La₂Rh₃ZnAs₄ (P4̄m2, No. 115) | DFT-r2SCAN | mass density: 8.34 g/cm3